Calculated properties

Formula, Symmetry, System, Theory, Remark, Result
Rh4Cr3Mo, "I4/mmm, tetragonal", "(100)-oriented surface, d_slab = 3.7 Å", DFT-PBEsol, not the ground state, mean distance to the nearest neighbour 2.512 Å; distance between the film's outermost nuclei 2.011 Å; shortest distance between two atoms 2.425 Å
CdAt2, "P-3m1, trigonal", "two-dimensional crystal, thickness of 2 layers", DFT (LDA), -, electron affinity 4.43 eV
Ni4IrSc5, "P4/mmm, tetragonal", "(110)-oriented surface, d_slab = 8.8 Å", DFT-PBEsol, -, density of states within about 0.2 eV of the Fermi level 0.566 states/eV per atom
Al2NbTa2, -, "(100)-oriented film, approximately 14 Å thick, indexed in the ordered unit cell, with In on the outermost Al sites", DFT-HSE06, -, work function 4.44 eV
Cu5Sb, "C2/m, monoclinic", "(010)-oriented surface, d_slab = 3.7 Å", DFT-HSE06, doubtful, density of states within about 0.2 eV of the Fermi level 0.215 states/eV per atom
SnHf4Ge, "P4/mcc, tetragonal", "neutral V_Hf, 24-atom supercell, referenced to the pure elements", DFT (LDA), doubtful: it includes the strain energy of another functional's geometry, formation energy 3.96 eV
RuTa2, "Cmcm, orthorhombic", "neutral V_Ru, Ru-rich limit, 36-atom supercell", DFT-r2SCAN, -, formation energy 2.59 eV
Nb3Mo4, R3m, "neutral Mo-on-Nb antisite (site 3 of 3), 28-atom cell", DFT-r2SCAN, -, density of states within about 0.4 eV of the Fermi level 0.531 states/eV per atom
SnAuPdSb, "P3m1, trigonal", -, DFT-r2SCAN, -, lattice constant a 4.240 Å; lattice constant c 5.592 Å; density 10.37 g/cm³; mean distance to the nearest neighbour 2.769 Å; shortest distance between two atoms 2.762 Å
Sc3TiIr4, P4/mmm, "(110) surface, 8.7 Å film", DFT-r2SCAN, -, work function 4.26 eV
B1 aluminum nitride, -, "Te_Al, sublattice concentration 1/27", DFT-r2SCAN, -, lattice constant a 4.092 Å; mean distance from the doped site to its 6 nearest neighbours 2.229 Å; change in volume per atom 4.101 %
Zr6N5, "C2/m, monoclinic", "F_N (site 1 of 3), sublattice concentration 1/15", SevenNet-0 (machine-learned potential), -, substitution energy 0.09 eV